DFT results

InSb, point defect V_In×, In-rich case, periodic cell with 32 atoms
functional: PBE
defect formation energy: 2.39 eV

Ga4AlAs5 in Cm, neutral As vacancy (site 2 of 5), 30-atom cell, from the pure elements
functional: MACE-MPA-0 (machine-learned potential)
defect formation energy: 2.81 eV

LaMo6S8 in R-3, neutral La-on-Mo antisite, 30-atom cell, from the pure elements
functional: PET-OMat-S (machine-learned potential)
defect formation energy: 0.49 eV

AlIn₅N₆ in P3m1, point defect V_In× (site 2 of 5), 36 atoms per supercell, pure elements as reference
functional: SevenNet-l3i5+D3(BJ) (machine-learned potential)
defect formation energy: 6.75 eV

CaSrPBr in P4/mmm, point defect Brᵢ×, 32 atoms per supercell, pure elements as reference
functional: MACE-MPA-0 (machine-learned potential)
defect formation energy: -0.64 eV

AlB2-type NbB2 in P6/mmm, neutral Nb vacancy, 24-atom cell, Nb-rich
functional: PET-OMAD-S (machine-learned potential)
defect formation energy: 2.61 eV

pyrochlore Mn₂Y₂O₇, point defect V_Y×, 44 atoms per supercell, pure elements as reference
functional: r2SCAN+rVV10
defect formation energy: 13.73 eV

ordered In₀.₂₅Ga₀.₇₅Sb in Amm2, point defect V_Sb× (next to 4 Ga), 32 atoms per supercell, pure elements as reference
functional: r2SCAN
defect formation energy: 3.42 eV